DFT results

compound  space group  system  theory  remark  result
Be(H<sub>2</sub>PO<sub>2</sub>)<sub>2</sub>  P4<sub>1</sub>2<sub>1</sub>2, no. 92  (001) face, outermost layer H, subsurface P, from the bulk band edges  HSE06  -  conduction band minimum below the vacuum level -0.31 eV
Ba<sub>2</sub>InSn  P2<sub>1</sub>/m, no. 11  (001) face, outermost layer Ba, subsurface Sn  r2SCAN  -  outward shift δz of outer Ba atoms with respect to mid-slab -0.28 Å
CaAl2Si2-type BaCd<sub>2</sub>As<sub>2</sub>  -  Cd<sub>As</sub> defect  r²SCAN+rVV10 with HSE06 band edges  further charges may be stable  no. of unpaired electrons for defect charge +3 0.00; no. of unpaired electrons for defect charge +2 1
Sc<sub>2</sub>Sb  P4/nmm, no. 129  (001) face, outermost layer Sc, subsurface Sb  r2SCAN  -  E<sub>vac</sub> − E<sub>F</sub> 2.90 eV